First-principles data

r²SCAN gives skutterudite Sn3Ir2Te3 a formation energy of -0.45 eV/atom.
r²SCAN predicts that the (210) surface plane of Hf2CuGe2 (P4/mbm) has a surface energy of 1.53 J/m2.